DFT results

crystal; space group; functional; result
TiTaV2C4; C2/m; PET-OMat-S (machine-learned potential); "G_VRH 176.7 GPa; VRH Young's modulus 437.4 GPa; ν_VRH 0.238; polycrystalline longitudinal sound velocity 8.034 km/s; speed of sound (shear waves, polycrystal) 4.711 km/s; Debye temperature derived from elastic moduli 724.8 K"
monoclinic Mg2Cd3Se3TeS; Cm, No. 8; GGA-PBEsol; me* 0.12 mₑ